Calculated properties

Within binary-encounter-Bethe (BEB) theory on G0W0 levels//ωB97X-D3(BJ), gaseous BMeF2 (name: difluoro(methyl)borane) (remark: not checked against measurements) is found to have an electron energy at which the ionization cross section peaks of 98 eV.
gaseous SiBr2I (name: dibromoiodosilyl radical) was studied in binary-encounter-Bethe (BEB) theory on G0W0 levels//ωB97X-D3(BJ) (remark: not checked against measurements), where its electron energy at which the ionization cross section peaks equals 57 eV.
Within binary-encounter-Bethe (BEB) theory on G0W0 levels//ωB97X-D3(BJ), gaseous SiCl2(NEtMe) (name: dichloro(ethylmethylamido)silicon) (remark: not checked against measurements) is found to have an electron energy at which the ionization cross section peaks of 70 eV.
gaseous SeF5 (name: selenium pentafluoride) was studied in binary-encounter-Bethe (BEB) theory on G0W0 levels//ωB97X-D3(BJ) (remark: not checked against measurements), where its electron energy at which the ionization cross section peaks equals 116 eV.
gaseous P(O)H (name: hydridooxophosphorus) was studied in binary-encounter-Bethe (BEB) theory on G0W0 levels//ωB97X-D3(BJ) (remark: not checked against measurements), where its electron energy at which the ionization cross section peaks equals 77 eV.
Within binary-encounter-Bethe (BEB) theory on G0W0 levels//ωB97X-D3(BJ), gaseous MeCpH (name: 1-methylcyclopentadiene) (remark: not checked against measurements) is found to have an electron energy at which the ionization cross section peaks of 72 eV.
gaseous Ga(NHMe) (name: (methylamido)gallium) was studied in binary-encounter-Bethe (BEB) theory on G0W0 levels//ωB97X-D3(BJ) (remark: not checked against measurements), where its electron energy at which the ionization cross section peaks equals 72 eV.
gaseous Ga(allyl)3 (name: tris(allyl)gallium) was studied in binary-encounter-Bethe (BEB) theory on G0W0 levels//ωB97X-D3(BJ) (remark: not checked against measurements), where its electron energy at which the ionization cross section peaks equals 71 eV.